Simulation summary

At the HSE06 on r2SCAN geometries level, an In atom (neighbours O at 2.07, 2.07, 2.11 and 2.20 Å; nearest metal Ga at 3.21 Å; 2.62 Å from the defect) at an O vacancy (charge +2; the missing O was bonded to 3 In; nearest metals In at 2.4 Å, In at 2.6 Å, In at 2.9 Å, Zn at 3.1 Å and In at 4.0 Å) in amorphous InGaZnO4 of low density (4.75 g/cm³) (remark: such values missed their lab check, which had only other elements; a learned potential made the glass) shows a ¹¹⁵In quadrupolar coupling constant C_Q of 416 MHz and an asymmetry parameter of the nuclear quadrupole interaction of 0.69.